Computed values

Crystal	Symmetry	Functional	Result
Sn3Si7	No. 119	r2SCAN meta-GGA	lowest ω_opt(Γ) (< 0 if imaginary) 38.50 cm⁻¹
Ga4BSb5	I-4m2	GGA-PBEsol	bulk elastic modulus 58 GPa